MACE-MPA-0 (machine-learned potential) gives ordered Li3Cd0.5Zn0.5 (R-3m) (-2.4% equibiaxial strain in (0001)) an energy relative to the unstrained cell of 3.231 meV/atom and a mean in-plane stress, positive in tension of -1.257 GPa. rev-vdW-DF2 predicts that CrSBr (Pmmn) (ferromagnetic (010) sheets with alternating magnetization) has a calculated band gap of 0.52 eV. As measured, CrSBr (Pmmn) has a band gap of 1.5 eV (approximate).